First-principles data

Ga-substituted, oxygen-deficient TiO$_2$ (α-PbO$_2$ type, 2 Ti replaced and 1 O removed per 12 f.u.), lowest-energy configuration found, zero stress, space group P1 by r2SCAN+rVV10 (remark: not checked against measurements; the α-PbO2-type cell's phonons weren't tested) → mean bond length of Ti 1.936 Å, effective coordination number of Ti 5.4, mean bond length of Ga 1.911 Å, effective coordination number of Ga 4.9
anatase TiO$_2$ with 5 Ti replaced by Sn in a supercell of 8 formula units, one SQS supercell relaxed to zero stress, P2 symmetry by r2SCAN+rVV10 (remark: not checked against measurements) → mean bond length of Ti 1.962 Å, shortest bond of Ti 1.914 Å, effective coordination number of Ti 5.9, largest displacement of Ti from its ideal site 0.07 Å, mean bond length of Sn 2.050 Å, shortest bond of Sn 2.007 Å
α-PbO$_2$-structured TiO$_2$ with 1 Ti replaced by Dy and 1 O replaced by F in a cell of 8 formula units, lowest-energy configuration found, zero stress, space group P1 by r2SCAN+rVV10 (remark: not checked against measurements; the α-PbO2-type cell is partly reconstructed; the α-PbO2-type cell's phonons weren't tested) → mean bond length of Ti 1.935 Å, effective coordination number of Ti 5.3, mean bond length of Dy 2.206 Å, effective coordination number of Dy 5.8
anatase polymorph of TiO$_2$ doped substitutionally with 1 N (for O) and interstitially with 1 H per 8 formula units, lowest-energy arrangement identified, zero stress, space group Cm (No. 8) by r2SCAN+rVV10 (remark: not checked against measurements) → mean bond length of Ti 1.952 Å, effective coordination number of Ti 5.9, mean bond length of H 1.027 Å, effective coordination number of H 1
a (100) superlattice of rutile TiO2 and SnO2, 2 and 2 cation planes in turn, stress-free, space group Pc by r2SCAN+rVV10 (remark: not checked against measurements) → mean bond length of Ti 1.955 Å, shortest bond of Ti 1.877 Å, effective coordination number of Ti 5.6, largest displacement of Ti from its ideal site 0.15 Å, mean bond length of Sn 2.047 Å, shortest bond of Sn 2.033 Å
TiO$_2$ (rutile, 8 f.u.) with Be-for-Ti substitution (×1) and interstitial Be (×1), lowest-energy configuration found, zero stress, space group P1 by r2SCAN+rVV10 (remark: not checked against measurements; the rutile cell is partly reconstructed) → mean bond length of Ti 1.948 Å, shortest bond of Ti 1.851 Å, effective coordination number of Ti 5.7, largest displacement of Ti from its ideal site 0.17 Å, mean bond length of Be 1.632 Å, shortest bond of Be 1.577 Å
rutile TiO$_2$ with 4 F_O and 1 V_Ti per 16-f.u. cell, lowest-energy configuration found, zero stress, space group P1 by r2SCAN+rVV10 (remark: not checked against measurements) → mean bond length of Ti 1.942 Å, shortest bond of Ti 1.763 Å, effective coordination number of Ti 5.8, largest displacement of Ti from its ideal site 0.19 Å, largest displacement of O from its ideal site 0.13 Å, largest displacement of F from its ideal site 0.15 Å
α-PbO$_2$-structured TiO$_2$ with 1 Ti replaced by Bi and 1 O replaced by F in a cell of 8 formula units, lowest-energy configuration found, zero stress, space group P1 by r2SCAN+rVV10 (remark: not checked against measurements; the α-PbO2-type cell is partly reconstructed; the α-PbO2-type cell's phonons weren't tested) → mean bond length of Ti 1.930 Å, effective coordination number of Ti 5.2, mean bond length of Bi 2.291 Å, effective coordination number of Bi 6
TiO$_2$ crystallized in the anatase phase, (112) film, +1% epitaxial strain, C2/c structure by r2SCAN+rVV10 (remark: not checked against measurements) → mean bond length of Ti 1.950 Å, shortest bond of Ti 1.932 Å, effective coordination number of Ti 6, largest displacement of Ti from its ideal site 0.02 Å, largest displacement of O from its ideal site 0.02 Å
calcium-doped TiO$_2$ anatase (1 Ca in place of titanium and 1 vacant oxygen site in 16 formula units), most stable configuration found, stress-free, Pm symmetry by r2SCAN+rVV10 (remark: not checked against measurements; functionals give different space groups) → mean bond length of Ti 1.933 Å, shortest bond of Ti 1.791 Å, effective coordination number of Ti 5.7, largest displacement of Ti from its ideal site 0.25 Å, mean bond length of Ca 2.238 Å, shortest bond of Ca 2.122 Å
anatase cell of 8 TiO$_2$ units with 1 Lu and 1 Ta occupying Ti positions, lowest-energy configuration found, zero stress, space group P2 by r2SCAN+rVV10 (remark: not checked against measurements; its symmetry isn't settled) → mean bond length of Ti 1.955 Å, shortest bond of Ti 1.862 Å, effective coordination number of Ti 5.9, largest displacement of Ti from its ideal site 0.15 Å, mean bond length of Lu 2.119 Å, shortest bond of Lu 2.082 Å
Dy-substituted, oxygen-deficient TiO$_2$ (α-PbO$_2$ type, 2 Ti replaced and 1 O removed per 8 f.u.), lowest-energy configuration found, zero stress, space group P1 by r2SCAN+rVV10 (remark: not checked against measurements; the α-PbO2-type cell is probably only metastable; the α-PbO2-type cell is partly reconstructed; the α-PbO2-type cell's phonons weren't tested) → mean bond length of Ti 1.919 Å, effective coordination number of Ti 5.1, mean bond length of Dy 2.299 Å, effective coordination number of Dy 6.8
brookite TiO2 with 1 Si for Ti in 8 formula units, stress-free, space group P1 by r2SCAN+rVV10 (remark: not checked against measurements; the brookite cell's phonons weren't tested) → mean bond length of Ti 1.941 Å, effective coordination number of Ti 5.8, mean bond length of Si 1.797 Å, effective coordination number of Si 6
anatase TiO2 with 1 La for Ti and 1 Ta for Ti in 8 formula units, lowest arrangement found, stress-free, space group P1 by r2SCAN+rVV10 (remark: not checked against measurements) → mean bond length of Ti 1.938 Å, shortest bond of Ti 1.773 Å, effective coordination number of Ti 5.6, largest displacement of Ti from its ideal site 0.38 Å, mean bond length of La 2.351 Å, shortest bond of La 2.256 Å
rutile TiO$_2$ with 1 Ti replaced by Al and 1 O by F in a supercell of 16 formula units, lowest-energy arrangement identified, zero stress, space group Cm (No. 8) by r2SCAN+rVV10 (remark: not checked against measurements) → mean bond length of Ti 1.948 Å, shortest bond of Ti 1.791 Å, effective coordination number of Ti 5.9, largest displacement of Ti from its ideal site 0.19 Å, mean bond length of Al 1.900 Å, shortest bond of Al 1.876 Å
anatase polymorph of TiO$_2$ doped substitutionally with 1 Al (for Ti) and interstitially with 1 Li per 8 formula units, lowest-energy configuration found, zero stress, space group P222 by r2SCAN+rVV10 (remark: not checked against measurements) → mean bond length of Ti 1.948 Å, effective coordination number of Ti 6, mean bond length of Al 1.905 Å, effective coordination number of Al 6, mean bond length of Li 1.880 Å, effective coordination number of Li 4
anatase-type TiO$_2$ doped with 1 Ti-site Be and 2 O-site F per 8 formula units, lowest-energy configuration found, zero stress, space group P1 by r2SCAN+rVV10 (remark: not checked against measurements) → mean bond length of Ti 1.935 Å, shortest bond of Ti 1.808 Å, effective coordination number of Ti 5.8, largest displacement of Ti from its ideal site 0.16 Å, mean bond length of Be 1.560 Å, shortest bond of Be 1.539 Å
rutile TiO$_2$ with 1 Sr_Ti and 1 V_O per 8-f.u. cell, lowest-energy arrangement identified, zero stress, space group Cm (No. 8) by r2SCAN+rVV10 (remark: not checked against measurements) → mean bond length of Ti 1.900 Å, shortest bond of Ti 1.711 Å, effective coordination number of Ti 4.9, largest displacement of Ti from its ideal site 0.61 Å, mean bond length of Sr 2.439 Å, shortest bond of Sr 2.369 Å
brookite TiO$_2$ with 3 Ti replaced by Sn in a cell of 8 formula units, one SQS supercell relaxed to zero stress, P1 symmetry by r2SCAN+rVV10 (remark: not checked against measurements; the brookite cell's phonons weren't tested) → mean bond length of Ti 1.954 Å, effective coordination number of Ti 5.8, mean bond length of Sn 2.045 Å, effective coordination number of Sn 6
rutile TiO$_2$, C2/c phase under (111) epitaxial strain to match WO$_2$ by r2SCAN+rVV10 (remark: not checked against measurements) → mean bond length of Ti 1.937 Å, shortest bond of Ti 1.822 Å, effective coordination number of Ti 5.3, largest displacement of Ti from its ideal site 0.27 Å, largest displacement of O from its ideal site 0.07 Å
α-PbO$_2$-structured TiO$_2$ with 2 Ti replaced by La and 2 O replaced by F in a cell of 8 formula units, energetically most favorable arrangement found, stress-free cell (P$\bar{1}$) by r2SCAN+rVV10 (remark: not checked against measurements; the α-PbO2-type cell is partly reconstructed; the α-PbO2-type cell's phonons weren't tested) → mean bond length of Ti 1.929 Å, effective coordination number of Ti 5.2, mean bond length of La 2.455 Å, effective coordination number of La 7.5
α-PbO$_2$-type TiO$_2$ with 2 Sc and 1 Mo both substituting for Ti per 8 formula units, lowest-energy configuration found, zero stress, space group P1 by r2SCAN+rVV10 (remark: not checked against measurements; the α-PbO2-type cell's phonons weren't tested) → mean bond length of Ti 1.930 Å, effective coordination number of Ti 5.3, mean bond length of Mo 1.873 Å, effective coordination number of Mo 5.1, mean bond length of Sc 2.101 Å, effective coordination number of Sc 5.7
anatase cell of 16 TiO$_2$ units with 1 Ga and 1 P occupying Ti positions, lowest-energy configuration found, zero stress, space group P1 by r2SCAN+rVV10 (remark: not checked against measurements) → mean bond length of Ti 1.938 Å, shortest bond of Ti 1.746 Å, effective coordination number of Ti 5.8, largest displacement of Ti from its ideal site 0.18 Å, mean bond length of Ga 1.933 Å, shortest bond of Ga 1.853 Å
anatase TiO2 with 6 Hf for Ti in 8 formula units, one quasi-random cell, stress-free, space group C2/m by r2SCAN+rVV10 (remark: not checked against measurements) → mean bond length of Ti 1.973 Å, effective coordination number of Ti 5.9, mean bond length of Hf 2.067 Å, effective coordination number of Hf 5.9
zinc-doped TiO$_2$ anatase (1 Zn in place of titanium and 1 vacant oxygen site in 12 formula units), lowest-energy arrangement identified, zero stress, space group Cm (No. 8) by r2SCAN+rVV10 (remark: not checked against measurements) → mean bond length of Ti 1.928 Å, effective coordination number of Ti 5.6, mean bond length of Zn 1.985 Å, effective coordination number of Zn 4.3
rutile TiO$_2$ with 1 Ti replaced by Be and 2 O by F in a supercell of 16 formula units, lowest-energy configuration found, zero stress, space group P1 by r2SCAN+rVV10 (remark: not checked against measurements; the rutile cell is partly reconstructed; the rutile cell can't hold a distortion that may lower it) → mean bond length of Ti 1.943 Å, shortest bond of Ti 1.791 Å, effective coordination number of Ti 5.8, largest displacement of Ti from its ideal site 0.23 Å, mean bond length of Be 1.637 Å, shortest bond of Be 1.603 Å
anatase TiO$_2$ with 1 Ti replaced by Ce in a supercell of 8 formula units, stress-free, space group Cmm2 by r2SCAN+rVV10 (remark: not checked against measurements) → mean bond length of Ti 1.940 Å, effective coordination number of Ti 5.7, mean bond length of Ce 2.206 Å, effective coordination number of Ce 5.8
anatase-type TiO$_2$ doped with 1 Ti-site Lu and 1 O-site F per 8 formula units, lowest arrangement found, stress-free, space group Cmm2 by r2SCAN+rVV10 (remark: not checked against measurements) → mean bond length of Ti 1.937 Å, effective coordination number of Ti 5.8, mean bond length of Lu 2.161 Å, effective coordination number of Lu 5.8
lanthanum-doped TiO$_2$ anatase (2 La in place of titanium and 1 vacant oxygen site in 16 formula units), lowest-energy configuration found, zero stress, space group P1 by r2SCAN+rVV10 (remark: not checked against measurements; the anatase cell is partly reconstructed; functionals give different space groups) → mean bond length of Ti 1.938 Å, shortest bond of Ti 1.686 Å, effective coordination number of Ti 5.6, largest displacement of Ti from its ideal site 0.61 Å, mean bond length of La 2.368 Å, shortest bond of La 2.255 Å
a (100) superlattice of rutile TiO2 and SiO2, 3 and 1 cation planes in turn, stress-free, space group P2/m by r2SCAN+rVV10 (remark: not checked against measurements) → mean bond length of Ti 1.942 Å, shortest bond of Ti 1.901 Å, effective coordination number of Ti 5.9, largest displacement of Ti from its ideal site 0.11 Å, mean bond length of Si 1.813 Å, shortest bond of Si 1.763 Å
anatase TiO2 with 1 Y for Ti and 1 Ta for Ti in 8 formula units, lowest arrangement found, stress-free, space group P1 by r2SCAN+rVV10 (remark: not checked against measurements) → mean bond length of Ti 1.939 Å, effective coordination number of Ti 5.7, mean bond length of Y 2.214 Å, effective coordination number of Y 5.8, mean bond length of Ta 1.972 Å, effective coordination number of Ta 5.9
α-PbO2-type TiO2 with 2 Er for Ti and 1 O vacancy in 12 formula units, lowest arrangement found, stress-free, space group P1 by r2SCAN+rVV10 (remark: not checked against measurements; the α-PbO2-type cell is partly reconstructed; the α-PbO2-type cell's phonons weren't tested) → mean bond length of Ti 1.920 Å, effective coordination number of Ti 5.1, mean bond length of Er 2.237 Å, effective coordination number of Er 6.2